First-principles data

crystal  symmetry  case  functional  remark  result
CdZnGeSe4  I-4  -1.5% biaxial strain in the (001) plane  TASK  doubtful  reciprocal of the direction-averaged inverse hole effective mass 0.835 mₑ
FeNO4  No. 5  -  PBEsol  -  max. atomic spin moment ms 3.840 Bohr magnetons